DFT results

* rhombohedral CsLiIn₂Br₈ [R32]: HSE06 calculated minimum direct energy gap 3.99 eV, calculated electronic band gap Eg with SOC included 3.79 eV, calculated spin-orbit-corrected direct band-gap energy 3.85 eV
* trigonal BaCa(SO₄)₂ [P-3m1]: r2SCAN Ba 5p electron count per atom (filled states) 6.0, occupied Ba 5p band center relative to the valence band maximum -10.29 eV, S 3p electron count per atom (filled states) 1.2, occupied S 3p band center relative to the valence band maximum -5.97 eV, O 2p electron count per atom (filled states) 5.0, occupied O 2p band center relative to the valence band maximum -2.68 eV
* monoclinic BiMgO(PO₄) [P2₁/c]: r2SCAN conduction-band effective mass along b 0.83 m0, conduction-band effective mass at 22° from [101] 1.5 m0, effective mass of electrons in the [10−1] direction 3.4 m0
* tetragonal LaYIn [I4mm]: r2SCAN Y-site Vzz 4.23 ×10²¹ V/m², EFG asymmetry parameter η at the Y site 0.00, In-site Vzz -6.19 ×10²¹ V/m², EFG asymmetry parameter η at the In site 0.00, In quadrupolar coupling magnitude 116 MHz, highest nuclear quadrupole resonance frequency of indium 19.3 MHz
* Cs2KInCl6 [Fm-3m]: r2SCAN+rVV10 shifted to the HSE06 gap n(0) 1.66, electronic dielectric constant 2.76, 589 nm refractive index 1.68, Abbe coefficient 44, E_onset (direct absorption, α = 1/μm) 5.54 eV, calculated onset energy in excess of the band gap Eg 0.36 eV
* tetragonal ordered Hf₀.₅Zr₁.₅Sb [P-4m2]: r2SCAN ρλ product along the least favorable axis 36.8 ×10⁻¹⁶ Ω m²
* orthorhombic Ca₂Au₄Al₅ [Fmmm]: r2SCAN width of the hyperbolic region 0.00 eV, mean imaginary dielectric constant ε₂ due to interband transitions at wavelengths of 800 to 2500 nm 39
* orthorhombic RbLiZrS₃ [Cmcm]: r2SCAN effective mass of electrons 0.61 m0
* hexagonal Ti₅NbGa₃ [P6₃/mcm]: r2SCAN shear modulus μ 78.2 GPa, Young's modulus E 196 GPa, Poisson's ratio ν 0.25, density ρ 6.19 g/cm^3, bulk modulus 131 GPa, elastic anisotropy index Aᵁ 0.11
* rhombohedral Rb₃Np₃VS₈ [R-3m]: r2SCAN+rVV10 magnetic moment at the V site 2.27 μB
* monoclinic Zr₂Sn₃ [C2/m]: r2SCAN average Bader volume of Zr 17.4 Å3, average Bader volume of Sn 26.9 Å3
* monoclinic SrAl₂Br₈ [P2/c]: r2SCAN + SOC valence-band spin splitting 0.00 meV, linear-in-k valence-band spin-splitting parameter 0.00 eV Å, spin-splitting energy ΔE (CB) 0.00 meV, CB spin-splitting coefficient α 0.00 eV Å
* Y3AuSe2 [Immm]: r2SCAN+rVV10 interband part of Im ε(ω) at a photon energy of 0.5 eV 29, interband part of Im ε(ω) at a photon energy of 0.75 eV 16, interband part of Im ε(ω) at a photon energy of 1 eV 12, interband part of Im ε(ω) at a photon energy of 1.25 eV 9.4, interband part of Im ε(ω) at a photon energy of 1.5 eV 10, interband part of Im ε(ω) at a photon energy of 2 eV 8.4
* tetragonal RuIr₃Ga₄ [I4/mmm], iridium-193 Mössbauer spectra: r2SCAN average isomer shift relative to Ir metal -1.15 mm/s
* LaRh2Zn2B [P4/mmm]: r2SCAN volume 16.4 Å3/atom
* tetragonal Ti₃Cu₂Zn [P4/mmm]: r2SCAN volume dependence of the magnetic moment, ∂ln m/∂ln V 1.03, bulk modulus 130 GPa